First-principles data

According to DFT (LDA), NiFeB$_{2}$ [#38] (-1.2% uniaxial strain parallel to [010]) has an atomic volume of 8 Å3/atom.

According to GFN1-xTB (tight binding), SiGe [#6] ((001) plane strained biaxially by -1%) has an atomic volume of 23 Å3/atom.